DFT results

formula; case; theory; remark; result
indium gallium oxide (amorphous, 1 In per 1 Ga); "Ga atom (bonded to 4 O; 3.88 Å from the defect) at an O vacancy with one H 3.7 Å away (charge -1; as H on metal; the missing O was bonded to 1 In and 2 Ga; the metals nearest to the vacant site are In at 1.5 Å, In at 2.0 Å, In at 2.4 Å, In at 3.3 Å and Ga at 3.3 Å)"; r2SCAN; "such values missed their lab check; a learned potential made the glass; it may ionize in a larger cell; metals trap two of the electrons, and in HSE06 such forms are almost never as stable as charge +1"; "NQCC C_Q for Ga-71 25.8 MHz; asymmetry parameter of the nuclear quadrupole interaction 0.43"
gallium zinc oxide (amorphous, 1 Ga per 1 Zn); "Ga atom (bonded to 4 O and 1 H; to 5 O without the defect; 2.06 Å from the defect) at an O vacancy holding one H (charge +1; as H on metal; the missing O was bonded to 1 Ga and 3 Zn; nearest metals Zn at 1.7 Å, Zn at 2.0 Å, Ga at 2.1 Å, Zn at 2.9 Å and Ga at 3.4 Å)"; LAK on r2SCAN geometries; "such values missed their lab check; a learned potential made the glass"; NQCC C_Q for Ga-71 28.6 MHz
gallium zinc oxide (amorphous, 5 Ga per 1 Zn); "Ga atom (bonded to 5 O; to 4 O without the defect; 2.79 Å from the defect) at an O vacancy (charge +2; the missing O was bonded to 3 Ga; nearest metals Ga at 1.5 Å, Ga at 2.0 Å, Ga at 2.8 Å, Ga at 3.0 Å and Ga at 3.4 Å)"; HSE06 on r2SCAN geometries; "such values missed their lab check; a learned potential made the glass"; NQCC C_Q for Ga-71 -14.6 MHz
amorphous InGaZnO_x (In/Ga/Zn molar ratio 1/3/2); "Ga atom (bonded to 4 O; 3.80 Å from the defect) at an O vacancy holding one H (charge +1; as H on metal; the missing O was bonded to 2 Ga and 1 Zn; nearest metals Ga at 1.8 Å, Zn at 2.0 Å, Ga at 2.8 Å, Zn at 3.3 Å and Ga at 3.5 Å)"; HSE06 on r2SCAN geometries; "such values missed their lab check; a learned potential made the glass; includes a lasting rearrangement of the glass"; NQCC C_Q for Ga-71 -12.1 MHz
indium gallium oxide (amorphous, 1 In per 5 Ga); "Ga atom (neighbours O at 1.86, 1.89 and 1.90 Å; H at 1.54 Å; nearest metal Ga at 3.09 Å; 1.54 Å from the defect) at an O vacancy holding one H (charge -1; as H on metal; the missing O was bonded to 3 Ga; nearest metals Ga at 1.7 Å, Ga at 1.8 Å, Ga at 2.2 Å, In at 3.2 Å and Ga at 3.4 Å)"; r2SCAN; "such values missed their lab check; a learned potential made the glass; metals trap two of the electrons, and in HSE06 such forms are almost never as stable as charge +1"; "NQCC C_Q for Ga-71 -15.7 MHz; asymmetry parameter of the nuclear quadrupole interaction 0.88"
amorphous Ga-Zn oxide (Ga:Zn = 2:1); "Ga atom (bonded to 5 O; 3.64 Å from the defect) at interstitial H (charge -1; as H on metal; nearest metals Ga at 1.6 Å, Zn at 2.1 Å, Zn at 2.8 Å, Ga at 2.9 Å and Zn at 3.5 Å)"; HSE06 on r2SCAN geometries; "such values missed their lab check; a learned potential made the glass; usually not the lowest form at this charge; includes a lasting rearrangement of the glass"; NQCC C_Q for Ga-71 25.7 MHz
amorphous InGaZnO_x (In/Ga/Zn molar ratio 3/2/1); "Ga atom (bonded to 4 O; to 5 O without the defect; 2.29 Å from the defect) at interstitial H (charge -1; as a hydroxyl; nearest metals Ga at 2.3 Å, In at 2.3 Å, In at 2.6 Å, In at 2.9 Å and Ga at 2.9 Å)"; HSE06 on r2SCAN geometries; "such values missed their lab check; a learned potential made the glass; it may ionize in a larger cell; metals trap two of the electrons, and in HSE06 such forms are almost never as stable as charge +1"; NQCC C_Q for Ga-71 17.4 MHz
amorphous Ga₂O₃; "Ga atom (bonded to 5 O; 3.08 Å from the defect) at an O vacancy (charge +2; the missing O was bonded to 3 Ga; nearest metals Ga at 1.7 Å, Ga at 2.1 Å, Ga at 2.8 Å, Ga at 3.1 Å and Ga at 3.6 Å)"; r2SCAN; "such values missed their lab check; a learned potential made the glass; includes a lasting rearrangement of the glass"; "NQCC C_Q for Ga-71 22.9 MHz; asymmetry parameter of the nuclear quadrupole interaction 0.19"
amorphous InGaZnO_x (In/Ga/Zn molar ratio 2/1/2); Ga atom (bonded to 5 O at 1.88 to 2.06 Å), pristine, quenched model 7; LAK on r2SCAN geometries; "such values missed their lab check; a learned potential made the glass"; NQCC C_Q for Ga-71 -17.0 MHz
gallium zinc oxide (amorphous, 1 Ga per 5 Zn); Ga atom (bonded to 4 O at 1.83 to 1.89 Å), pristine, quenched model 7; r2SCAN with semicore states; "such values missed their lab check; a learned potential made the glass"; NQCC C_Q for Ga-71 -14.1 MHz
indium gallium oxide (amorphous, 1 In per 2 Ga); "Ga atom (bonded to 4 O; 3.64 Å from the defect) at an O vacancy holding two H (charge 0; as two H on metals; the missing O was bonded to 3 Ga; nearest metals Ga at 1.9 Å, Ga at 2.3 Å, Ga at 2.7 Å, Ga at 3.0 Å and Ga at 3.3 Å)"; r2SCAN; "such values missed their lab check; a learned potential made the glass; includes a lasting rearrangement of the glass"; "NQCC C_Q for Ga-71 -11.8 MHz; asymmetry parameter of the nuclear quadrupole interaction 0.41"
gallium zinc oxide (amorphous, 1 Ga per 2 Zn); "Ga atom (neighbours O at 1.83, 1.84 and 1.87 Å; H at 1.62 Å; nearest metal Zn at 2.78 Å; 1.62 Å from the defect) at an O vacancy with one H 2.1 Å away (charge +1; as H on metal; the missing O was bonded to 3 Ga; the metals nearest to the vacant site are Ga at 1.9 Å, Ga at 2.2 Å, Ga at 2.4 Å, Zn at 2.6 Å and Zn at 2.7 Å)"; LAK on r2SCAN geometries; "such values missed their lab check; a learned potential made the glass; the sign means little, as η is near 1"; "NQCC C_Q for Ga-71 9.7 MHz; asymmetry parameter of the nuclear quadrupole interaction 0.87"
amorphous In-Ga-Zn oxide (In:Ga:Zn = 2:3:1); "Ga atom (bonded to 4 O and 1 H; to 4 O without the defect; 1.94 Å from the defect) at an O vacancy with one H 2.6 Å away (charge -1; as H on metal; the missing O was bonded to 3 In; the metals nearest to the vacant site are In at 1.5 Å, In at 2.0 Å, In at 2.3 Å, Ga at 3.1 Å and Zn at 3.2 Å)"; r2SCAN; "such values missed their lab check; a learned potential made the glass; metals trap two of the electrons, and in HSE06 such forms are almost never as stable as charge +1"; "NQCC C_Q for Ga-71 -19.3 MHz; asymmetry parameter of the nuclear quadrupole interaction 0.50"
amorphous InGaZnO_x (In/Ga/Zn molar ratio 1/4/1); "Ga atom (bonded to 5 O; to 4 O without the defect; 3.68 Å from the defect) at an O vacancy (charge 0; the missing O was bonded to 3 Ga; nearest metals Ga at 1.4 Å, Ga at 1.7 Å, Ga at 2.0 Å, Ga at 3.3 Å and Ga at 3.7 Å)"; LAK on r2SCAN geometries; "such values missed their lab check; a learned potential made the glass; includes a lasting rearrangement of the glass"; NQCC C_Q for Ga-71 -11.8 MHz
indium gallium oxide (amorphous, 3 In per 1 Ga); Ga atom (bonded to 6 O at 1.90 to 2.16 Å), pristine, quenched model 6; LAK on r2SCAN geometries; "such values missed their lab check; a learned potential made the glass"; NQCC C_Q for Ga-71 12.7 MHz
amorphous InGaZnO_x (In/Ga/Zn molar ratio 1/2/1); "Ga atom (bonded to 4 O; 2.60 Å from the defect) at an O vacancy holding two H (charge 0; as two H on metals; the missing O was bonded to 2 Ga and 1 Zn; nearest metals Zn at 1.7 Å, Ga at 1.9 Å, Ga at 2.1 Å, Ga at 3.1 Å and Zn at 3.3 Å)"; r2SCAN; "such values missed their lab check; a learned potential made the glass"; "NQCC C_Q for Ga-71 -18.7 MHz; asymmetry parameter of the nuclear quadrupole interaction 0.73"